Computed values

At the r²SCAN level, a (110)-oriented Ba2PoMnO6 surface (Fm-3m) (film 11.6 angstroms in thickness) (remark: not the ground state) shows an average nearest-neighbor distance ⟨dNN⟩ of 2.060 Å, a film thickness (nucleus to nucleus) of 11.11 Å and a smallest interatomic separation of 1.711 Å. According to rMS-RPBEl, Al-site Tl (TlAl) in AlNiIrZr (F-43m) (1 of 8 replaced) has a density of states N(E) averaged over approximately EF ± 0.4 eV of 0.657 states/eV per atom.